## WMoN2 in P3m1
SevenNet-0 (machine-learned potential) results
V/N: 12.0 Å^3/atom

## Li8HfO6 in R-3, P = 2.5 GPa
SevenNet-l3i5 (machine-learned potential) results
V/N: 8.9 Å^3/atom